compound	symmetry	system	measured	theory	computed band gap [eV]
W5Ru3	P4/mmm	-	-	DFT-PBEsol	0.00
AlB3P2As2	P3m1	under biaxial strain of -1% in the (0001) plane	-	DFT-r2SCAN	0.00
HfNbN2	P6_3/mmc	-	-	DFT-HSE06	0.00
TaPt	Pmma	-	TaPt (phase not stated): band gap = 0 eV (a metal, no gap)	r²SCAN+D3(BJ)-ATM+SOC	0.00
Ca2Pd3Si	R-3m	+2% biaxial strain in the (11-20) plane	-	HISS	0.00
HfMn3P2	I4mm	on the lattice of HfTi3P2	-	DFT-PBEsol	0.00
Ag2Au2SnPbO4	C2	-	-	DFT-PBEsol	0.42
CdZn2Te3	P3m1	-	-	DFT-PBEsol	0.82